{"formula": "MoNa3O4", "sg": "No. 31", "xc": "r²SCAN+U+rVV10", "volume [Å3/atom]": 14.0}